Calculated properties

Compound; Symmetry; Case; Functional; Remark; Result; experiment
Ba2Y2O5; Ima2; -; r2SCAN; -; average volume per atom 19 Å^3/atom; -
Sc16Ge15RuO56; R-3m; -; HSE06; -; calculated band gap 2.7 eV; -
Ni3Mo2O8(TeO3); C2/m; -; r2SCAN+U; -; heat of formation -1.6 eV per atom; -
pyrite-type PtBi2; -; (100) facet; r2SCAN; -; surface formation energy 0.6 J/m^2; -
BaCrN2; P4/nmm; (001) facet, slab: large; the study of adsorption in BEEF-vdW (on RPBE's structures); -; BEEF-vdW ensemble spread of the O* binding energy 0.26 eV; -
Zr3Pt4Sb4; I-42m; (001) surface; r2SCAN; may be polar; surface formation energy 1.5 J/m^2; -
Hf2Co3Ni4; C2/m; -; r2SCAN; -; "density 11.33 g cm⁻³; energy relative to competing phases 17 meV/atom; cohesion energy 5.42 eV per atom; density of states at the Fermi level 0.65 per eV per atom"; -
Zn2SiO4; Pbca; sodium interstitial (Na_i); the study of a defect (r2SCAN, against HSE06's band edges); -; "E_form (mid-gap Fermi level, growth conditions favoring the defect) 0.38 eV; energy to form the interstitial from its elemental reservoir at a mid-gap Fermi level -1.34 eV"; -
HfCoGe2; Pbam; -; PBEsol; -; "density 10.80 g cm⁻³; energy relative to competing phases 18 meV/atom; density of states at the Fermi level 0.75 per eV per atom"; -
SrCrZr7O16; P1; -; r2SCAN0; -; average volume per atom 13 Å^3/atom; -
Hf2CoIn; Fm-3m; -; r2SCAN+rVV10; -; average volume per atom 19 Å^3/atom; -
orthorhombic PdSe2; Pbca; -; r2SCAN+rVV10; -; total magnetic moment per atom 0.0 μB per atom; -
C6O2N4F6; P21/c; (20-1) facet; r2SCAN+rVV10; -; surface formation energy 0.1 J/m^2; -
cubic CaHfO3; -; -; r2SCAN+rVV10; -; total magnetic moment per atom 0.0 μB per atom; -
Y4ZnSi3; Pmm2; interstitial Al; r2SCAN; with one Zn atom pushed out of its site; "insertion voltage for a single Al atom -0.35 V; ΔV on adding one Al atom 16.2 Å3"; -
Lu2GeTe; I41/amd; (101) facet; r2SCAN+rVV10; -; surface formation energy 0.9 J/m^2; -
LaIr3Ga2; P6/mmm; (11-21) surface; r2SCAN; -; surface formation energy 1.6 J/m^2; -
ErTiSi; P4/nmm; -; r2SCAN; 4f moments left out; total magnetic moment per atom 0.2 μB per atom; -
Ba2LaPaO6; Fm-3m; -; HSE06; -; "calculated direct gap E_g^dir 5.02 eV; calculated band gap with SOC 4.62 eV"; -
Mo3Sb7; Im-3m; (211) facet; r2SCAN; -; vacuum work function 4.5 eV; -
Ba4ZrN4; P-1; -; an optimally tuned hybrid with spin-orbit coupling; -; calculated band gap 1.8 eV; -
Mn3Ir5; Cmmm; -; r2SCAN; -; total magnetic moment per atom 0.3 μB per atom; -
Mn5Co3; Cmmm; -; r2SCAN; -; heat of formation -0.2 eV per atom; -
Cs2ZrGe3O9; P63/m; -; r2SCAN; -; total magnetic moment per atom 0.0 μB per atom; -
La2AsI2; P-3m1; -; vdW-DF3-opt2; -; average volume per atom 36 Å^3/atom; -
MgPd3; Imm2; elements: metals; r2SCAN; -; lowest antisite pair formation energy 0.01 eV; -
Mo31O45(TeO3); R3; -; r2SCAN+U; the magnetic order is undecided; total magnetic moment per atom 0.1 μB per atom; -
Y16Mo15O44(AsO4); P-1; -; r2SCAN+U; -; heat of formation -2.9 eV per atom; -
1T-CrSe2; -; -; r2SCAN; -; bulk modulus B_0 41 GPa; -
GeS2; P63mc; -; G0W0 with spin-orbit coupling; -; calculated band gap 1.3 eV; GeS2 (amorphous): optical gap 3.07 eV
CrOBr; Pmmn; -; r2SCAN+U+rVV10; -; "density 4.71 g cm⁻³; energy relative to competing phases 59 meV/atom"; -
LiPt; P-6m2; (0001) facet; r2SCAN; -; surface formation energy 1.2 J/m^2; -